LDA gives Br substituting for S (next to 2 Mo and 1 W) in NbW2MoS8 (Pmm2) (1 in 32) (remark: doubtful: it includes the strain energy of another functional's geometry) a substitutional energy of 0.4 eV.

r2SCAN gives Sc2InN3 (P-3m1) a ΔE_f of -1.4 eV atom⁻¹.

TPSS predicts that the Sb_Sn defect (site 2 of 4) in ordered Sn0.4Si0.1Ge0.5 (Imm2) (5% Sb-doped) has a DOS within ~0.4 eV of E_F of 0.122 states/eV per atom.

SevenNet-0 (machine-learned potential) gives HfZrSiGeO8 (I-4m2) an enthalpy of mixing ΔH_mix from the I-4m2 end members HfZrSi2O8 and HfZrGe2O8 of 8.698 meV atom⁻¹.

PBEsol predicts that the (001) surface of rutile HfO2 (P42/mnm) (4.8 Å film) has an ionisation energy of 4.7 eV.

PBEsol predicts that the v_K (q = 0) defect in KFeSe2 (C2) (32 atoms per supercell, pure elements as reference) has a defect formation enthalpy ΔH_f of 2.6 eV.

HSE06@PBE predicts that a two-dimensional structure of InGaSeTe (Cm) (2 monolayers) has a theoretical bandgap energy of 1.4 eV.

PET-OMat-S (machine-learned potential) predicts that TiMoSi2 (Pmn21) (remark: without LO-TO splitting) has a highest Γ-point phonon frequency of 426 cm^-1.

PBE gives the (001) surface of LaMnSi2 (Cmcm) (6.0 Å film) a γ_surf of 1.3 J/m2.

HSE06@PBE gives a (110) slab of ordered Sn0.5Ge0.5O2 (I41md) (6.9 Å thick layer) an electron affinity (EA) of 6.0 eV.

LDA predicts that a two-dimensional structure of As2Se3 (C2/m) (1 layer thick) (remark: doubtful: it includes the strain energy of another functional's geometry) has a ΔE_f of 0.0 eV atom⁻¹.

r2SCAN predicts that the Mg_i (q = 0) defect in MgZnGe2O6 (R3) (40 atoms per supercell, pure elements as reference) (remark: doubtful: it includes the strain energy of another functional's geometry) has a defect formation enthalpy ΔH_f of 2.2 eV.